DFT results

We ran SevenNet-l3i5 (machine-learned potential) on a neutral In vacancy (next to 3 P and 1 Sb) in In3Al3P4Sb2 (space group P1) (48-atom cell, from the pure elements) and found that its formation energy is 1.5 eV.